First-principles data

When Mg2Ti3O8 [P1] is calculated with PBE0 (remark: without LO-TO splitting), the highest-frequency Γ mode without LO–TO splitting is 840 1/cm.
We ran r2SCAN, from the optical spectrum on Mo8O15N [P-1] and found that its Drude plasma energy ħω_p is 2.24 eV.